According to PET-OMat-S (machine-learned potential), MgLa2WO6 (R-3) has a mean atomic volume of 13 A^3/atom.